Computed values

Calculations on Zn3Cu3Ir2 (Pmmm) with r2SCAN yield an E_f of -0.2 eV/atom.

Calculations on ZnLa2Si3 (Fmmm) with r2SCAN yield an E_f of -0.8 eV/atom.

With r2SCAN, we obtain for IrZnSn4 (C2/m) an E_f of 0.0 eV/atom.

Calculations on ordered Rb0.5Na0.5MgBr3 (C2/c) with r2SCAN+rVV10 yield an E_f of -1.7 eV/atom.

With r2SCAN, we obtain for Ir3Ca3Ge8 (C2/m) an E_f of -0.5 eV/atom.

Calculations on Mn4Fe8GeSi3 (R-3m) with r2SCAN yield an E_f of -0.1 eV/atom.

Calculations on Th2BeSrN4 (Cmcm) with r2SCAN yield an E_f of -1.5 eV/atom.

With r2SCAN, we obtain for YbCd2 (P63/mmc) an E_f of -0.4 eV/atom.